Computed values

the reaction Ni(cyclo[CCHCHCHCH])(Cp)* → Ni(Cp)* + cyclo[CCHCHCHCH]* on Si-terminated NiSi2(111) was studied in RPBE//rev-vdW-DF2, where its activation barrier from the adsorbed reactant equals 0.48 eV.

the O-transfer step from adsorbed OBO to the Mo(321) surface, OBO* → BO* + O* was studied in rev-vdW-DF2 (remark: this method missed its lab check), where its activation barrier from the adsorbed reactant equals 0.82 eV.

Within r²SCAN+rVV10//rev-vdW-DF2, the reaction cyclo[C(CHC)CCCHCH]* → cyclo[CCCCHCH]* + CHC* on Al-terminated RuAl(100) (remark: the same calculation in rev-vdW-DF2 missed its lab check) is found to have an activation barrier from the adsorbed reactant of 1.98 eV.

the elementary step SiF2I2* → SiF2I* + I* on the Si-terminated (011) surface of MnP-type RhSi (axes b < a < c) was studied in RPBE//rev-vdW-DF2 (remark: the reactant is unbound in this method, so this means little), where its activation barrier from the adsorbed reactant equals 0.26 eV.

the reaction Cu(hfac)* → Cu(CF3C(O)CC(CF3)O)* + H* on Al-terminated θ-CuAl2(001) (hfac: hexafluoroacetylacetonate) was studied in optB88-vdW//rev-vdW-DF2 (remark: the same calculation in rev-vdW-DF2 missed its lab check; the barrier may be too low, as DFT didn't follow the whole path), where its activation barrier from the adsorbed reactant equals 2.18 eV.

*MoO(NH3)Cl3 → *MoOCl3 + *NH3 on β-Mo2N(001) (Mo/N-terminated) was studied in rev-vdW-DF2 (remark: this method missed its lab check; only an estimate, as no saddle converged), where its activation barrier from the adsorbed reactant equals 0.99 eV.

Within r²SCAN+rVV10//rev-vdW-DF2, C atom detachment from a C6* chain to give CCCCC* + C* on Ru(0001) (chain-C6: a chain of bare carbon atoms) (remark: the same calculation in rev-vdW-DF2 missed its lab check) is found to have an activation barrier from the adsorbed reactant of 1.16 eV.

Within optB88-vdW//rev-vdW-DF2, CH3CH2CH3_ad → CH3CHCH3_ad + H_ad on TiSi2(021) (C49 phase, Si termination, axes b > c > a) (remark: the same calculation in rev-vdW-DF2 missed its lab check) is found to have an activation barrier from the adsorbed reactant of 1.49 eV and an energy of the transition state relative to the gas-phase reactant of 1.14 eV.